Calculated properties

formula  space group  functional  average atomic basin volume of iron from Bader analysis [Å³]  average atomic basin volume of platinum from Bader analysis [Å³]  average atomic basin volume of copper from Bader analysis [Å³]
Cu2Pt2Fe  C2/m, #12  r²SCAN  10.0  17.5  10.8